First-principles data

Task: estimate the HSE12s result for the (010) Cs₂PdS₂ surface [Immm, #71] (18.4 Å film).
Answer: conduction band minimum below the vacuum level 2.6 eV

Task: estimate the PET-OMAD-S (machine-learned potential) result for a neutral Si-on-Ge antisite (next to 4 Ge) in Ge3Si [Cmcm] (32-atom cell, Ge-rich).
Answer: ΔEf 0.0 eV

Task: estimate the r²SCAN result for the (110) surface of V8Ir [I4/mmm] (12.6 Å film).
Answer: electron work function 4.8 eV

Task: estimate the optB88-vdW result for the (100) ordered Hf₀.₅Zr₀.₅AsS surface [Imm2, #44] (7.1 Å film).
Answer: electronic density of states near the Fermi level (within about 0.2 eV) 0.299 states/eV per atom

Q: What does HSE give for AgCuGa₂SeTe₃ [P1, #1]?
A: The ΔEf is -0.4 eV/atom.

Q: What does GGA-PBEsol give for B₃FeMn [Cmcm, #63]?
A: The total magnetic moment per atom is 0.5 μB/atom.

Q: What does r²SCAN+D3(BJ) give for Y3Sc4N7 [Immm]?
A: The theoretical max. energy gap near EF is 0.395 eV and the theoretical energy gap between occupied and unoccupied states is 0.395 eV.

Q: What does vdW-DF-cx give for Pb4SnS3Se2 [Cm]?
A: The reciprocal of the direction-averaged inverse hole effective mass is 0.205 m0.

Task: estimate the PBEsol+DMFT result for CrHf₂N₄Ti₂ [Cm, #8].
Answer: maximum dynamically screened moment of a d shell in the paramagnetic state 1.131 Bohr magnetons, instantaneous d-shell moment (maximum over sites) 2.262 Bohr magnetons and mass enhancement factor 1.936

Task: estimate the GGA-PBEsol result for the (101̄1) Ir₃Sn₄ surface [R3̄m, #166] (7.1 Å film).
Answer: surface energy per unit area 1.1 J/m²

Q: What does HSE give for Au₂CuSn₄ [C2/m, #12]?
A: The average volume per atom is 23 Å³/atom.

Task: estimate the OFR2 result for a neutral Ni self-interstitial (Niᵢ) in AsNiZn [P4/nmm, #129] (24-atom cell).
Answer: electronic density of states near the Fermi level (within about 0.4 eV) 0.466 states/eV per atom

Q: What does DFT-LDA give for the (010) Co₃Cu₃Ta₂ surface [Cm, #8] (3.6 Å film)?
A: The electronic density of states near the Fermi level (within about 0.2 eV) is 0.911 states/eV per atom, the spin polarization near the Fermi level is -36.56 % and the largest atomic spin magnetic moment is 1.102 Bohr magnetons.

Task: estimate the DFT-LDA result for a 2D form of I₂S₂Zr [C2/m, #12] (1 layer).
Answer: theoretical electronic band gap 1.4 eV

Task: estimate the GGA-PBEsol result for Cu₂NiSn₄ [C2/m, #12].
Answer: electronic density of states near the Fermi level (within about 0.2 eV) 0.350 states/eV per atom

Task: estimate the r²SCAN result for Na2TiTeO6 [R-3].
Answer: ΔEf -2.1 eV/atom

Q: What does r²SCAN give for Y8Ir6CuAu [I4/mmm]?
A: The D_calc is 10.76 g cm⁻³, the mean nearest-neighbor separation is 2.958 angstrom, the a is 4.813 angstrom, the c-axis lattice parameter is 28.33 angstrom, the avg. distance from Au to its 14 NNs is 3.244 angstrom and the avg. distance from Cu to its 14 NNs is 3.239 angstrom.

Q: What does LAK give for a neutral Al vacancy (V_{Al}) in Al₂As₃B [I4̄m2, #119] (30-atom cell)?
A: The theoretical max. energy gap near EF is 0.705 eV and the theoretical energy gap between occupied and unoccupied states is 0.000 eV.

Task: estimate the HSE result for a neutral Cr vacancy in KCrO2 [P63/mmc] (32-atom cell) (remark: not the ground state).
Answer: theoretical max. energy gap near EF 0.758 eV, theoretical energy gap between occupied and unoccupied states 0.310 eV, total spin magnetic moment of the cell 18 Bohr magnetons and largest atomic spin magnetic moment 2.652 Bohr magnetons

Task: estimate the MS-PBEl result for AuCuPd₃ [C2/c, #15] (remark: doubtful: it includes the strain energy of another functional's geometry).
Answer: ΔEf -0.1 eV/atom

Q: What does DFT-LDA give for Hf2ZrTiN2 [Amm2]?
A: The electronic density of states near the Fermi level (within about 0.2 eV) is 0.464 states/eV per atom.

Q: What does PET-OMat-S (machine-learned potential) give for a neutral Ge antisite on the Ni site (Ge_{Ni}) in Ge₂Ni₃Pd₃Si [P31m, #157] (27-atom cell, from the pure elements)?
A: The ΔEf is 2.4 eV.

Q: What does r²SCAN+SOC give for the (100) surface of PdPtGe [P4/nmm] (5.7 Å film)?
A: The electron work function is 4.9 eV.

Task: estimate the MACE-MPA-0 (machine-learned potential) result for the (001) Ni₂YZn₄ surface [P4₂/mnm, #136] (8.0 Å film).
Answer: surface energy per unit area 1.3 J/m²

Q: What does r²SCAN give for Mg-site Rh (Rh_{Mg}) in CaIrO3-type MgO₃Si (1 in 12)?
A: The theoretical energy gap between occupied and unoccupied states is 1.247 eV.

Task: estimate the PET-OMat-S (machine-learned potential) result for Al₁₂CoNi₂ [C2/m, #12].
Answer: modulus of rigidity (Hill average) 45.45 GPa, Hill Young's modulus EH 117.8 GPa, highest Gamma-point phonon wavenumber of the calculated cell 392.6 1/cm, Hill-averaged Poisson ratio 0.296, isotropic aggregate VP 6.580 km/s and aggregate shear-wave velocity VS 3.544 km/s

Q: What does MACE-MPA-0 (machine-learned potential) give for Ir₁₀NbZr [C2/m, #12]?
A: The aggregate shear-wave velocity VS is 3.017 km/s and the θD from the mean sound velocity is 404.3 K.

Q: What does GGA-PBEsol give for Cd-site In (In_{Cd}) (site 1 of 4) in Cd₄Te₇Zn₃ [R3m, #160] (1 in 12) (remark: doubtful)?
A: The substitution energy E_sub is 0.9 eV.

Q: What does r²SCAN give for ordered CdTe₀.₅Se₀.₅ [P4̄m2, #115]?
A: The reciprocal of the direction-averaged inverse hole effective mass is 0.212 m0, the highest Gamma-point phonon wavenumber of the calculated cell is 169.8 1/cm and the ΔE_mix vs. F4̄3m CdSe and F4̄3m CdTe is 14.74 meV per atom.

Q: What does HISS give for Pt substituting for Si in Nb5Si3 [P63/mcm] (16.7% Pt)?
A: The electronic density of states near the Fermi level (within about 0.4 eV) is 0.403 states/eV per atom.

Q: What does DFT-LDA give for the (110) surface of Bi2Ti2O7 [C2/m] (5.6 Å film)?
A: The ionization potential (IP) is 7.0 eV.

Task: estimate the DFT-LDA result for a neutral V-on-Co antisite in VCoSi [P-62m] (27-atom cell, from the pure elements) (remark: doubtful: it includes the strain energy of another functional's geometry).
Answer: ΔEf 0.4 eV